DFT results

Tl2SrAsP (space group P1) was studied in PET-OMAD-S (machine-learned potential), where its atomic volume equals 28.3 Å^3/atom.
Within r²SCAN+D3(BJ)-ATM, a Ti_{Zr} center (15-fold site) in Zr3MgN (space group Cmcm) (on 1 of 18 sublattice sites) is found to have a substitution energy of 0.43 eV.
Within v2-sregTM, a sheet of BiIn3Te6 (space group P21/m) (1 layer) is found to have a computed band gap E_g of 0.30 eV.
A neutral Ga vacancy (next to 7 Rh and 1 Ru) in RuRh2Ga3 (space group P-3m1) (36-atom cell, from the pure elements) was studied in HSE06 (remark: doubtful: it includes the strain energy of another functional's geometry), where its formation energy equals 2.78 eV.
A neutral S vacancy (4-fold site) in Bi2S3 (space group P-1) (30-atom cell, S-rich) was studied in PBEsol, where its formation energy equals 1.46 eV.
Ni2AuZn (space group P4/mmm) was studied in HSE06 (remark: doubtful: the cell isn't fully relaxed), where its atomic volume equals 13.6 Å^3/atom.
In8As2PSb5 (space group Cm) was studied in HSE06, where its computed band gap E_g equals 0.00 eV.
GaRh2CaSi (space group P4/nmm) was studied in r²SCAN, where its lattice parameter a equals 4.136 angstrom and its lattice constant c equals 10.00 angstrom.
A Vac_{Ru}× center (8-fold site) in AlCuRu4Mo2 (space group R-3m) (calculated in a cell of 32 atoms) was studied in HSE12, where its density of states within about 0.4 eV of the Fermi energy equals 0.228 states/eV per atom.
Within r²SCAN+rVV10, a Sn_{Ge} center (next to 2 C and 2 Si) in Ge2Si7C (space group Imm2) (with 10% tin) is found to have a computed energy gap between occupied and unoccupied states of 0.052 eV.
A Vac_{Nb}× center (next to 4 As and 2 P) in Nb2AsP (space group Pc) (calculated in a cell of 32 atoms) was studied in HSE06, where its computed energy gap between occupied and unoccupied states equals 0.000 eV.
A Bi_{In} center (site 3 of 3) in In2Pt3 (space group P63/mmc) (on 1 of 16 sublattice sites) was studied in HSE06, where its substitution energy equals 1.24 eV.
Within MACE-MPA-0 (machine-learned potential), Nb6VPd (space group I4/mmm) is found to have a ΔH_f of -0.05 eV atom⁻¹.
MgCd3S2Se2 (space group C2/m) was studied in vdW-DF2, where its atomic volume equals 23.5 Å^3/atom.
Within r²SCAN, Ag2Au8Sc (100) (space group C2/m) (t_film = 7.1 Å) is found to have a surface energy σ of 1.05 J m⁻².
Within MACE-MPA-0 (machine-learned potential), Re substituting for Al (next to 1 N) in Al6C3N2 (space group R-3m) (1 in 24) is found to have a substitution energy of 3.09 eV.